DFT results

- SrCuPuSe4 (P2_1/m): r2SCAN Pu spin moment magnitude (with SOC) 4.30 μ_B, spin contribution to the total magnetic moment with SOC 4.07 μB per formula unit
- MnPt3Ga (C2/c): r2SCAN Mn spin moment magnitude (with SOC) 3.91 μ_B
- KPu(PO4)2 (C2/m): r²SCAN+U Pu spin moment magnitude (with SOC) 2.65 μ_B, spin contribution to the total magnetic moment with SOC 2.85 μB per formula unit
- KNaNpCl6 (P-31c): r²SCAN+U Np spin moment magnitude (with SOC) 2.73 μ_B, spin contribution to the total magnetic moment with SOC 2.87 μB per formula unit
- HfVAt6 (P-31m): r²SCAN+rVV10 V spin moment magnitude (with SOC) 2.59 μ_B
- TlBeMnTe3 (Cmcm): r²SCAN+rVV10 Mn spin moment magnitude (with SOC) 4.13 μ_B, spin contribution to the total magnetic moment with SOC 4.08 μB per formula unit
- CrTeSe4 (P2/m): r²SCAN+rVV10 Cr spin moment magnitude (with SOC) 2.73 μ_B, Se spin moment magnitude (with SOC) 0.15 μ_B, spin contribution to the total magnetic moment with SOC 2.19 μB per formula unit
- LaRhPtSb2 (P4/nmm): r2SCAN Rh spin moment magnitude (with SOC) 0.45 μ_B